PbZn26Te27 (No. 216) by the study of doping limits (r²SCAN+rVV10, against HSE06's band edges) -> E_pin(p-type) − E_VBM -0.79 eV, n-type Fermi-level pinning position below the conduction band edge 1.30 eV
KSr4GaAs2Te3(120) slab (No. 84) by r²SCAN+rVV10 -> specific surface energy 0.49 J/m2
Al8OsW11O48 (No. 1) by HSE06 -> calculated minimum vertical gap between the valence and conduction bands 2.73 eV, calculated band gap with SOC 2.72 eV
Sc4Hf3ZrFe16 (Cmm2) by r²SCAN -> B0 138 GPa
SmPt4B(10-10) slab (No. 191) by r²SCAN -> specific surface energy 1.61 J/m2
Zr4Tl2AlN2 (No. 160) by r²SCAN -> E_form -0.94 eV per atom
Sc3Ir2Si3 (Cmcm) by r²SCAN -> E_form -1.11 eV per atom
Mg2HfTiN4 (C2/c), (20-1) surface, sites: 2 by the study of adsorption in the RPA (on RPBE's orbitals and r²SCAN+rVV10's structures) -> CO adsorption energy E_ads calculated within the random-phase approximation (RPA) -0.25 eV, RPA energy of CO bound to a single surface atom minus that at its lowest-energy other site -0.17 eV